We ran rev-vdW-DF2 on Pt(MeCp)Me3 adsorbed on bare NiSi(010), in the setting Pnma, whose b is the shortest axis (associative (non-dissociative) adsorption at 0.89 nm⁻²) (remark: may include a relaxation of the slab itself; partly dissociated, with a bond stretched by over 18%; the thin slab distorts; the surface is metastable, as it has a lower form; at best metastable, as a reacted form is lower in r2SCAN+rVV10) and found that its shortest Pt(adsorbate)-Si(surface) bond length is 2.49 angstrom. When an O atom (bonded to 2 In and 2 Ga; 2.92 Å from the defect) at interstitial H (charge -1; as a hydroxyl; nearest metals Ga at 2.3 Å, Zn at 2.5 Å, Zn at 2.5 Å, Zn at 2.5 Å and Ga at 2.6 Å) in In-Ga-Zn oxide (amorphous, 4:2:3 metal atomic ratio) is calculated with LAK on r²SCAN geometries (remark: such values missed their lab check; a learned potential made the glass; it may ionize in a larger cell; metals trap two of the electrons, and in HSE06 such forms are almost never as stable as charge +1; the sign means little, as η is near 1), the ¹⁷O quadrupole coupling C_Q (eQV_zz/h) is -2.27 MHz. When decohesion at a (0001) layer of beryllium atoms substituting for cobalt in hexagonal Co [P6₃/mmc] (Be areal density 4.78 nm⁻², i.e. 1 per 4 in-plane primitive cells, uncharged cell, interlayer spacing 1.98 Å at the cut) is calculated with RPBE on rescaled PBEsol geometries (remark: not checked against measurements), the ideal work of separation to form two relaxed surfaces is 3.74 J/m^2. We ran HSE06 ΔSCF on a Si atom (bonded to 4 O at 1.60 to 1.62 Å; 3.9 Å into the amorphous SiO2 from the interface) in a stack of SiO2 on Si0.75Ge0.25(110) strained to Si (remark: atoms' shifts narrowly missed their lab check; one small model of the interface; the frozen core made Si's shifts 12% too large in test molecules; includes this model's interface dipole) and found that its core-level shift (CLS) of Si 2p from its mean binding energy at interior sites of the Si₀.₇₅Ge₀.₂₅ is 3.73 eV. When a N_{O}-C_{O} pair in monoclinic HfO₂ [P2₁/c] (charge +1, on the O site with 3 Hf at 2.04 to 2.14 Å, atom: N with 1 C at 1.30 Å and 3 Hf at 2.12 to 2.65 Å, part of the defect) is calculated with HSE06 ΔSCF on r²SCAN geometries (remark: such values missed their lab check), the N 1s core-level shift with respect to N_O in the -1 charge state is 2.56 eV. When the gas-phase dissociative ionization e⁻ + SnMe3(O2CH) → SnMe3⁺ + O2CH + 2 e⁻ is calculated with PBE0-D3(BJ)//ωB97X-D3(BJ) (remark: not checked against measurements), the 0 K thermochemical limit for the reaction is 10.37 eV. We ran r2SCAN on the (111) surface of cubic AlRh [Pm-3m] (15.5 Å slab cut with a step profile, in-plane cell lengths 4.21 and 7.29 Å, Rh lying 1.54 Å inward of the outermost atom) and found that its QTAIM atomic charge is -2.25 e and its d_min(Rh-Al) is 2.503 angstrom. When the gas-phase reaction TaI4 → TaI3 + I is calculated with CCSD(T)//PBE0-D3(BJ), the bond strength as the dissociation enthalpy at T = 298 K is 302.4 kJ mol⁻¹. We ran HSE06 on r²SCAN geometries on an In atom (bonded to 5 O at 2.03 to 2.45 Å) in amorphous In₂O₃ (defect-free quenched configuration #2) (remark: such values missed their lab check, which had only other elements; a learned potential made the glass) and found that its C_Q (e²qQ/h) of ¹¹⁵In is -205 MHz. When an ordered monolayer of the thiol C11H24OS (R-SH → RS* + ½ H2, R = 11-hydroxyundecyl) on bare Cu(100) surface is calculated with optB88-vdW on rev-vdW-DF2 geometries (remark: not checked against measurements; without the metal adatoms that real thiolates bind; a small difference, which magnifies errors), the ΔE_rxn per additional molecule for a coverage change from 3.94 to 4.51 nm⁻² (exothermic if negative) is -2.4 eV and the ΔE_rxn per additional molecule for a coverage change from 4.51 to 5.26 nm⁻² (exothermic if negative) is -2.9 eV. We ran HSE06-D3(BJ)//r²SCAN+rVV10 on the reaction Y* + F* + SiI4(g) → YI* + SiFI3(g) at a top Y atom (originally bonded to 8 F) on YF₃ surface with (010) orientation (simulation cell with a 1.66 nm² cross-section parallel to the surface) (remark: not checked against measurements) and found that its reaction energy of the ligand's uptake is -0.44 eV. We ran r2SCAN on interstitial H at the Σ11 (113)[1-10] symmetric tilt grain boundary in L12 Al3Sc (solute coverage 0.9 atoms/nm²) and found that its closest H-Al approach is 1.74 angstrom, its closest H-Sc approach is 1.86 angstrom, its hydrogen solute charge by Bader partitioning is -0.87 e and its segregation-induced normal expansion of the grain boundary, relative to the undecorated boundary is 0.02 angstrom. We ran scalar-relativistic MP2 on an isolated pair of neutral Kr and Te atoms (lowest electronic state found, head-on collision, by centre-of-mass energy) (remark: not checked against measurements) and found that its minimum interatomic separation R_min in a collision at 1000 eV is 0.690 angstrom and its minimum interatomic separation R_min in a collision at 3000 eV is 0.4835 angstrom. When the gas-phase oxidative addition Pt(CH3)2 + HCl → PtH(CH3)2Cl is calculated with PBE0-D3(BJ) on a saddle from the learned potential OrbMol-v2 (remark: not checked against measurements; DFT didn't confirm this saddle), the TS electronic energy relative to the isolated reactants (singlet surface, step 2 of 2) is -50.2 kJ mol⁻¹. We ran r²SCAN+rVV10 on the etch step F2(g) → F (on a further Si) + F (on its neighbour Si and a further Si), with the surface's Si-Si parted (the first reaction of F2 near the Ge-Si back bond of (*Si)2GeF2; once the site has reacted with 1 F2; Ge in place of the reacting Si atom) on Si(100)-(2×1):F with one F on each dimer atom (simulation cell with a 1.18 nm² cross-section parallel to the surface) and found that its ZPE correction to E_ads before reaction is 0.02 eV and its difference in zero-point vibrational energy between the product and the separated reactants is 0.05 eV. When Cl on O's site in MgO [Fm-3m] is calculated with HSE06 + a hydrogenic model with r²SCAN's band mass (remark: the host's gap may be too narrow; this method missed its lab check), the (0/+1) donor level above the valence band is 6.49 eV and the (0/+1) donor level below the conduction band is 0.05 eV.